Simulation summary

| compound | space group | case | theory | result |
|---|---|---|---|---|
| In10SnS14 | Pm | (10-2) surface | r2SCAN+rVV10 | surface energy σ 0.53 J/m^2 |
| Ti4Mn4H | I4/mmm | - | r2SCAN meta-GGA | calculated band gap 0.00 eV |